## monoclinic ordered PbS0.5Se0.25Te0.25 (C2/m)
TM results
remark: doubtful: it includes the strain energy of another functional's geometry
formation energy per atom: -0.52 eV/atom

## Zr2TiIr2In3 (Amm2)
PET-OMat-S (machine-learned potential) results
remark: without LO-TO splitting
maximum zone-center phonon frequency (no LO-TO splitting): 229 cm⁻¹

## Hf2TiCoV4Ge4 (Amm2)
r2SCAN+rVV10 results
V/N: 15.4 Å3/atom

## triclinic TlTeH (P-1), (100) in-plane biaxial strain of +0.8%
DFT-HSE06 results
calculated energy gap: 0.44 eV

## rhombohedral AgCa2LiI6 (R3)
DFT-PBEsol results
C33: 34.75 GPa
C44: 8.78 GPa
ν_VRH: 0.348
longitudinal sound speed in the polycrystalline material: 2.704 km s⁻¹
polycrystalline transverse sound velocity: 1.304 km s⁻¹
Debye temperature from elastic wave velocities: 134.2 K

## In2GaAlP4 (Cm)
evGW0@PBEsol results
calculated Eg^dir: 1.898 eV

## trigonal ZnCdMgO3 (P3m1), uniaxial [1-100] strain of -1.5%
MACE-MPA-0 (machine-learned potential) results
V/N: 13.7 Å3/atom

## trigonal Ge2Si (P-3m1), (0001) in-plane biaxial strain of +0.75%
r2SCANh results
calculated energy gap: 1.09 eV

## cubic BaO2 (barium dioxide) (Fm-3m)
DFT-HSE06 results
remark: doubtful: the run may have ended in a false, metastable or unconverged electronic or spin state
N(E) within ~0.2 eV of EF: 2.050 states/eV per atom
average Fermi velocity: 1.770 10⁵ m/s

## tetragonal AuPdSrSi2 (I-4m2), uniaxial [110] strain of -1.2%
rev-vdW-DF2 results
N(E) within ~0.2 eV of EF: 0.450 states/eV per atom
E_strain: 0.714 meV/atom
uniaxial stress (+ tensile, − compressive): -0.984 GPa

## tetragonal Na2O (sodium monoxide) (P42/mnm)
OFR2 results
formation energy per atom: -1.18 eV/atom
measured: Na2O (Fm-3m): formation enthalpy = -100 kcal/mol (298 K)

## trigonal Ba3Se2Te (P-3m1)
DFT-PBEsol results
directionally averaged hole effective mass (harmonic mean): 0.482 m_0
arithmetic mean of the Voigt and Reuss shear moduli: 20.94 GPa
Hill Young's modulus EH: 52.91 GPa
C11: 63.42 GPa
C12: 20.30 GPa

## SrCaSn3O8 (Cm)
DFT-r2SCAN results
formation energy per atom: -2.33 eV/atom

## cubic PtN2 (platinum dinitride) (Pa-3), (001) in-plane biaxial strain of +0.8%
DFT-PBEsol results
static dielectric constant ε0: 20.4

## CdSc2SeTe3 (P1)
DFT-PBEsol results
formation energy per atom: -0.82 eV/atom

## Ga2AlIn2Sb5 (R3m)
TM results
remark: doubtful: the cell isn't fully relaxed
V/N: 30.8 Å3/atom

## orthorhombic ordered Sn0.5Si0.5PbO4 (Cmmm)
PET-OMAD-S (machine-learned potential) results
V/N: 12.0 Å3/atom

## tetragonal Al2S2Se (I41md)
TASK results
directionally averaged hole effective mass (harmonic mean): 2.255 m_0

## orthorhombic NbHfCo4Si4 (Cmmm)
DFT-PBEsol results
remark: doubtful: it relaxed to a cell whose proportions differ from the given one's by over 8%
longitudinal sound speed in the polycrystalline material: 6.773 km s⁻¹
polycrystalline transverse sound velocity: 3.814 km s⁻¹
Debye temperature from elastic wave velocities: 541.1 K

## monoclinic SnCaBaF8 (Cm)
MS1 results
formation energy per atom: -3.28 eV/atom

## CrAu4 (C2/m)
SevenNet-l3i5 (machine-learned potential) results
V/N: 17.5 Å3/atom

## tetragonal ordered TiPtGe0.5Si0.5 (P-4m2)
DFT-PBEsol results
incompressibility: 175 GPa

## rhombohedral In2Cd2O5 (R3m)
MACE-MPA-0 (machine-learned potential) results
formation energy per atom: -1.43 eV/atom

## B19 WIr (Pmma), -1.5% biaxial strain in the (010) plane
DFT-HSE06 results
remark: without LO-TO splitting
maximum zone-center phonon frequency (no LO-TO splitting): 206 cm⁻¹

## orthorhombic Ge2N2O (Cmc21), biaxially strained by +1.6% in the (001) plane, cell otherwise fixed
DFT-PBEsol results
lowest zone-centre optic mode frequency (negative when imaginary): 137.4 cm⁻¹
average ε∞: 4.164
isotropically averaged refractive index n(λ → ∞): 2.041
measured: Ge2N2O (phase not stated): refractive index = 1.8 (film, GeO2 layer nitrided by long ammonia anneal)

## AuS2Br (C2221)
r2SCAN+D3(BJ) results
remark: doubtful
directionally averaged hole effective mass (harmonic mean): 0.983 m_0

## rhombohedral SnCdCl6 (R-3)
DFT (LDA) results
remark: without LO-TO splitting
maximum zone-center phonon frequency (no LO-TO splitting): 301 cm⁻¹

## monoclinic Ag2Na4Rb2S3O (Pm)
r2SCAN+D3(BJ) results
remark: doubtful: it includes the strain energy of another functional's geometry
energy of mixing ΔE_mix (reference states: RbNa2AgO2 and RbNa2AgS2, both in space group Pnnm): 23.07 meV/atom

## rhombohedral ordered Cd0.25Hg0.5Zn0.25Te (R3m)
DFT-PBEsol results
incompressibility: 43 GPa

## trigonal Nb3ZrC2P2 (P3m1), cell parameters taken from TiNb3C2P2
DFT-r2SCAN results
avg. NN distance rNN: 2.294 angstrom
mean bond length between the Zr site and its 3 nearest neighbours: 2.267 angstrom

## ZrAgGa (P-6m2)
PET-OMAD-S (machine-learned potential) results
V/N: 17.8 Å3/atom

## trigonal AlAsSiSe (P3m1)
rev-vdW-DF2 results
C13: 11.60 GPa
C33: 26.63 GPa
C44: 7.74 GPa
ν_VRH: 0.246